r²SCAN + Landauer transport gives Mn at the Σ7 (111) twist grain boundary in fcc Cu (substituting for Cu, 0.86 solute atoms per nm²) (remark: this method missed its lab check on pure metals' clean boundaries; the solute changed the boundary's structure; the functionals differ widely on the added resistance; what a magnetic solute adds depends strongly on the functional; may not be converged) a segregation-induced change in GB specific resistance of 0.010 fΩ m², an areal resistance of 0.114 fΩ m², a ⟨R⟩, average electron reflection probability of 11.3 % and a Landauer conductance per unit cross-sectional area of 0.9907 ×10¹⁵ S/m².
r²SCAN + Landauer transport predicts that F at the symmetric tilt GB in hcp Ru with boundary plane (10-12) and tilt axis [1-210] (substituting for Ru, 2.92 solute atoms per nm²) (remark: this method missed its lab check on pure metals' clean boundaries; may not be converged) has a segregation-induced change in GB specific resistance of 0.139 fΩ m², an areal resistance of 0.682 fΩ m², a ⟨R⟩, average electron reflection probability of 54.3 % and a Landauer conductance per unit cross-sectional area of 0.7955 ×10¹⁵ S/m².
r²SCAN + Landauer transport predicts that aluminum replacing nickel at a Σ5 (210)[001] symmetrical tilt boundary in CsCl-structured NiAl (5.45 solute atoms per nm²) (remark: this method missed its lab check on pure metals' clean boundaries; the solute changed the boundary's structure; may not be converged) has a segregation-induced change in GB specific resistance of 0.267 fΩ m², an areal resistance of 1.08 fΩ m², a ⟨R⟩, average electron reflection probability of 52.4 % and a Landauer conductance per unit cross-sectional area of 0.4835 ×10¹⁵ S/m².
r²SCAN + Landauer transport predicts that Si substituting for Co at the asymmetric 61.9° grain boundary (1 -5 5)/(-7 -1 1) (Σ17) in fluorite CoSi2 (lowest arrangement found, 7.93 antisite atoms per nm²) (remark: this method missed its lab check on pure metals' clean boundaries; includes any change in the boundary's own structure; a lower structure may exist; may depend on the cell's size; may not be converged) has a segregation-induced change in GB specific resistance of -0.11 fΩ m².
PBEsol + Landauer transport predicts that tungsten at a Σ3 (110) twist grain boundary in body-centered cubic molybdenum (substituting for Mo, 2.37 solute atoms per nm²) (remark: the same calculation in r2SCAN missed its lab check on pure metals' clean boundaries; the solute hardly binds there; the solute's site lies off the boundary plane; may not be converged) has a segregation-induced change in GB specific resistance of 0.005 fΩ m², an areal resistance of 0.746 fΩ m², a ⟨R⟩, average electron reflection probability of 47.2 % and a Landauer conductance per unit cross-sectional area of 0.6327 ×10¹⁵ S/m².
r²SCAN + Landauer transport gives Cl at the asymmetric 52.2° grain boundary (3 -4 0)/(2 -11 10) (Σ75) in fcc Ir (lowest arrangement found, 3.61 solute atoms per nm²) (remark: this method missed its lab check on pure metals' clean boundaries; the solute changed the boundary's structure; a lower structure may exist) a segregation-induced change in GB specific resistance of 0.166 fΩ m², an areal resistance of 0.753 fΩ m², an average reflection probability R for electrons incident from the (3 -4 0) grain of 60.7 %, an average reflection probability R for electrons incident from the (2 -11 10) grain of 60.1 % and a Landauer conductance per unit cross-sectional area of 0.8021 ×10¹⁵ S/m².
LAK + Landauer transport gives S substituting for Ni at the (111) twin boundary in MnP-type NiSi (2.63 solute atoms per nm²) (remark: the same calculation in r2SCAN missed its lab check on pure metals' clean boundaries; may not be converged) a segregation-induced change in GB specific resistance of 0.21 fΩ m², an areal resistance of 1.84 fΩ m², a ⟨R⟩, average electron reflection probability of 52.8 % and a Landauer conductance per unit cross-sectional area of 0.2868 ×10¹⁵ S/m².
PBEsol + Landauer transport gives Cl substituting for Cu at the (112)[1-10] symmetric tilt grain boundary in θ-CuAl2 (1.21 solute atoms per nm²) (remark: the same calculation in r2SCAN missed its lab check on pure metals' clean boundaries; may include another fault beside the boundary; a lower structure may exist; may not be converged) a segregation-induced change in GB specific resistance of 0.194 fΩ m², an areal resistance of 0.710 fΩ m², a ⟨R⟩, average electron reflection probability of 42.2 % and a Landauer conductance per unit cross-sectional area of 0.5944 ×10¹⁵ S/m².
LAK + Landauer transport gives substitutional Cl on Sc sites at the Σ5 (210)[001] STGB in L1₂ Al3Sc (0.89 solute atoms per nm²) (remark: the same calculation in r2SCAN missed its lab check on pure metals' clean boundaries) a segregation-induced change in GB specific resistance of 0.71 fΩ m², an areal resistance of 2.28 fΩ m², a ⟨R⟩, average electron reflection probability of 56.7 % and a Landauer conductance per unit cross-sectional area of 0.2485 ×10¹⁵ S/m².
r²SCAN + Landauer transport gives Ru at the Σ5 (310)[001] symmetric tilt grain boundary in fcc Rh (substituting for Rh, 1.09 solute atoms per nm²) (remark: this method missed its lab check on pure metals' clean boundaries; may not be converged) a segregation-induced change in GB specific resistance of 0.009 fΩ m², an areal resistance of 0.534 fΩ m², a ⟨R⟩, average electron reflection probability of 55.8 % and a Landauer conductance per unit cross-sectional area of 1.045 ×10¹⁵ S/m².
PBEsol + Landauer transport predicts that W substituting for Ru at the Σ5 (310)[001] symmetric tilt grain boundary in CsCl-type RuAl (3.55 solute atoms per nm²) (remark: the same calculation in r2SCAN missed its lab check on pure metals' clean boundaries; may not be converged) has a segregation-induced change in GB specific resistance of 1 fΩ m², an areal resistance of 3.25 fΩ m², a ⟨R⟩, average electron reflection probability of 81.0 % and a Landauer conductance per unit cross-sectional area of 0.2494 ×10¹⁵ S/m².
LAK + Landauer transport predicts that O at the Σ3 (111)[1-10] symmetric tilt grain boundary (coherent twin) in fcc Al (interstitial, 7.24 solute atoms per nm²) (remark: the same calculation in r2SCAN missed its lab check on pure metals' clean boundaries; the solute hardly binds there; the solute's site lies off the boundary plane; may not be converged) has a segregation-induced change in GB specific resistance of 0.719 fΩ m², an areal resistance of 0.853 fΩ m², a ⟨R⟩, average electron reflection probability of 53.9 % and a Landauer conductance per unit cross-sectional area of 0.6313 ×10¹⁵ S/m².
LAK + Landauer transport gives a symmetric [1-10] tilt grain boundary on the (112) plane of C11b MoSi2 containing Zn in place of Mo (2.44 solute atoms per nm²) (remark: the same calculation in r2SCAN missed its lab check on pure metals' clean boundaries; may not be converged; sensitive to the cell, as the crystal has few channels) a segregation-induced change in GB specific resistance of -9.4 fΩ m², an areal resistance of 6.98 fΩ m², a ⟨R⟩, average electron reflection probability of 44.8 % and a Landauer conductance per unit cross-sectional area of 0.06420 ×10¹⁵ S/m².